Simulation summary

We ran WC on the Si(i)^0 defect in Ge7Si5 (Pm, no. 6) (Ge-rich environment, 24 atoms per supercell) (remark: doubtful: it includes the strain energy of another functional's geometry) and found that its E_form is 3.54 eV. We ran MACE-MPA-0 (machine-learned potential) on a neutral Y-on-Ni antisite in YNi2Zn3 (P6/mmm) (36-atom cell, from the pure elements) and found that its E_form is 1.68 eV. We ran HSE06 on the Sn(Ge)^0 defect (site 3 of 3) in ordered Sn0.25Ge0.75 (R-3m, no. 166) (Ge-rich environment, 32 atoms per supercell) (remark: doubtful: it includes the strain energy of another functional's geometry) and found that its E_form is 0.22 eV. We ran LAK on a neutral As vacancy (5-fold site) in Hf2GeAs3 (P-4m2) (24-atom cell, from the pure elements) (remark: doubtful: it includes the strain energy of another functional's geometry) and found that its E_form is 1.88 eV.